Simulation summary

- Ca2PtPd3Ga4 (space group P-4m2): HISS density of states within about 0.4 eV of the Fermi energy 0.370 states/eV per atom
- Mn₄NbW (space group F4̄3m), Zr_W, 1 out of 4: PET-OMat-S (machine-learned potential) energy of substitution -0.3 eV
- Ga2PSb (space group Cm), (010) surface, 6.1 Å film: GGA-PBEsol surface formation energy 0.7 J/m2
- Ir₄Ni₅ (space group I4/mmm), (110) slab, 16.5 Å thick layer: r²SCAN surface formation energy 2.7 J/m2
- magnesium orthotitanate (Mg₂TiO₄) (space group P4₁22), Pt_Mg (6-fold site), 1 out of 8: HSE unit-cell parameter a 5.961 Å, unit cell dimension c 8.614 Å, mean distance between the dopant and its 6 nearest neighbours 2.264 Å, change in average atomic volume 2.376 %
- AlBa₂LiS₄ (space group P2₁/m), (001) slab, 15.6 Å thick layer: HSE calculated Eg^dir 3.506 eV
- MoRh₂Ti₃ (space group P3̄m1), Ag_Rh (next to 8 Ti), 1 out of 12: BEEF-vdW (remark: doubtful: it includes the strain energy of another functional's geometry) energy of substitution 2.5 eV
- B20 nickel monosilicide, Ru_Si, 1 out of 16: r²SCAN energy of substitution -1.3 eV
- Hf₃Ni₄Si₄ (space group Immm), neutral Va_Hf (12-fold site), simulation box of 33 atoms: GGA-PBEsol density of states within about 0.4 eV of the Fermi energy 0.496 states/eV per atom
- Ba₄FN₂ (space group R3̄m), As_N, 1 out of 8: vdW-DF3-opt2 density of states within about 0.4 eV of the Fermi energy 0.302 states/eV per atom
- ordered In₀.₂₅Al₀.₇₅As₀.₅Sb₀.₅ (space group R3m): HSE calculated max. energy gap near EF 1.085 eV, calculated HOMO-LUMO energy gap ΔEHL 1.085 eV
- Cr3Si-type Nb₃Si, vanadium incorporated on the Nb sublattice, 1 out of 24: r2SCAN-L density of states within about 0.4 eV of the Fermi energy 1.089 states/eV per atom
- Hf3Si (space group I4/mmm), neutral Hf vacancy (site 2 of 2), 36-atom cell, Hf-rich: optPBE-vdW (remark: doubtful) energy of formation 1.0 eV
- Cl₆MgRbRh (space group P312), (112̄0) slab, 9.4 Å thick layer: HISS (remark: doubtful: it includes the strain energy of another functional's geometry) surface formation energy 0.3 J/m2
- Sc4CS3 (space group I4/mmm): r²SCAN density of states within about 0.2 eV of the Fermi energy 0.350 states/eV per atom
- HfPt₂S₈Sn (space group Cm), Bi_Sn, 1 out of 4: HSE06+D3(BJ) calculated HOMO-LUMO energy gap ΔEHL 0.640 eV, total magnetic moment per cell 1 Bohr magnetons, maximum atom-resolved spin moment 0.145 Bohr magnetons
- SrAg2Te2 (space group I4/mmm), (100) surface, 4.2 Å film: HSE calculated energy band gap 1.0 eV
- BeSnPAs (space group I212121), Ga substituting for Sn, 1 in 8: r²SCAN unit-cell parameter a 5.474 Å, b 5.465 Å, unit cell dimension c 11.07 Å, mean distance between the dopant and its 4 nearest neighbours 2.429 Å, change in average atomic volume -1.608 %
- Li₄N₂Zn (space group R3̄m): GGA-PBEsol min. optical phonon freq. at Γ (imag. as negative) 205.1 cm⁻¹, average electronic part of the relative permittivity 5.603, isotropically averaged refractive index n(λ → ∞) 2.367, birefringence (ne − no) 0.512
- Nb4Ga2BC (space group P-31m): BEEF-vdW (remark: doubtful) Nb₂GaC–Nb₂GaB mixing energy (P63/mmc endmembers as reference) -15.84 meV atom⁻¹
- FeIn₅La (space group P4/mmm), Mg_In (12-fold site), 1 out of 20: r2SCAN+rVV10 (remark: not the ground state) energy of substitution 0.2 eV
- ordered Hf₀.₅Zr₀.₅N (space group P6̄m2): r²SCAN calculated energy band gap 0.0 eV
- PSr₂ (space group Fd3̄m), (001) slab, 12.5 Å thick layer: r2SCAN+D3(BJ) density of states within about 0.2 eV of the Fermi energy 0.468 states/eV per atom
- C₄TiVZr₂ (space group R3m): GGA-PBEsol E_f -0.7 eV/atom